Simulation summary

compound	system	theory	remark	result
α-cristobalite SiO2(101) with a single-silanol density of 4.9 nm⁻²	reaction O-SiH2(NHtBu)* + OH → O-SiH(NHtBu)* + H2O (hydrogen abstraction by a radical; following O-H* + SiH2(NHtBu)2 → O-SiH2(NHtBu)* + tBuNH2; the grafted Si is bonded to one O of the surface), cell area 1.63 nm²	HSE06-D3(BJ)//r²SCAN+rVV10	not checked against measurements; no saddle was found	effective activation barrier E_eff (maximum height of any state above any preceding state, desorption included) 0.16 eV
fluorinated m-ZrO2(-111), F areal density 18.0 × 10¹⁴ cm⁻²	ligand transfer F* + SOCl2 → Cl* + SOFCl, which hands Cl to a top Zr atom (originally bonded to 5 F and 3 O), 1.33 nm² supercell	ωB97M-V//r²SCAN+rVV10	r2SCAN+rVV10 missed its lab check on barriers; a lower path may exist; other bonds change too; the barrier may be largely the molecule's release from another site; the ligand ends on another atom; the products lie above the transition state; the saddle covers only part of the step; the saddle may be that of another motion; the starting site has a lower form; the surface is metastable, as it has a lower form	max_(i<j) (Ej − Ei) along the reaction path, including desorption 1.08 eV
hydrogen-terminated silicon (111) with one Si-H bond per top-layer atom	etch step (*Si)SiBr3 + H(g) → *Si• + SiHBr3(g) (H• breaking the last Si-Si back bond), cell area 1.15 nm²	HSE06-D3(BJ)//r²SCAN+rVV10 with a ωB97M-V cluster correction	r2SCAN+rVV10 missed its lab check on barriers; for an etchant aimed at that atom, though a free one may go elsewhere; no saddle was found; semilocal DFT tends to lower or remove radicals' barriers	ΔE_overall (maximum of later-state minus earlier-state energy, incl. desorption) 0.45 eV